First-principles data

We ran RPBE//rev-vdW-DF2 on the reaction CH2C(O)CHCO* + O* → CHC(O)CHCO* + OH* on the Ru(10-11) surface (remark: not checked against measurements) and found that its reaction energy at infinite separation of the adsorbed species is 0.76 eV.
We ran RPBE//rev-vdW-DF2 on the bond-breaking step that turns adsorbed AlH(CH3)Cl into adsorbed AlH(CH3) plus chlorine adatom on Al/Co-terminated CoAl(110) (remark: this method puts whole depositions too far uphill) and found that its reaction energy at infinite separation of the adsorbed species is -0.21 eV.
We ran optB88-vdW//rev-vdW-DF2 on surface decomposition of CCN* to C2* + N* on the Si termination of TiSi2(111) in the C54 phase (remark: not checked against measurements; the surface itself rearranges) and found that its reaction energy at infinite separation of the adsorbed species is -0.22 eV.
When the reaction CCHCH2CHCCH2CH2CO* → CCHCH2CHCCHCH2CO* + H* on Ir(111) is calculated with RPBE//rev-vdW-DF2 (remark: not checked against measurements), the reaction energy at infinite separation of the adsorbed species is 0.04 eV.